DFT results

According to MACE-MPA-0 (machine-learned potential), FeCoB in Pbcm (-0.75% uniaxial strain along [001]) has an energy relative to the unstrained cell of 0.498 meV/atom and a uniaxial stress, positive in tension of -2.433 GPa. According to DFT-PBE, a sheet of BiSb3Se4Te2 (-0.8% biaxial strain in its plane) has an energy relative to the unstrained cell of 0.965 meV/atom and a mean in-plane stress, positive in tension of -0.619 N/m. At the SevenNet-l3i5 (machine-learned potential) level, CuInHfTiO6 in R3 shows a lowest optical phonon at the zone centre (negative if imaginary) of 81.82 cm⁻¹. According to DFT (r2SCAN), Zn8S4Se3Te in P3m1 has a hole mass (harmonic mean over directions) of 0.329 m_e.